DFT results

formula	space group	system	method	V/N [A^3/atom]
AgPtRu2	P3m1	8 GPa	DFT-LDA	13.9